DFT results

r2SCAN+rVV10 predicts that a surface O atom (bonded to 2 Zr, and to P of the adsorbate; 0.2 Å above the adsorbate-free surface's top heavy atom) beside reacted PCl3 (split into Cl2P (on O and Zr) and Cl (on Zr)) on pristine (1̄11) facet of m-ZrO₂ (adsorbed at an areal density of 0.75/nm²) (remark: other products may be lower) has a shortest bond length O-Zr of 2.25 Å, a longest bond length O-Zr of 2.36 Å and a bond length O-P (to the adsorbate) of 1.55 Å.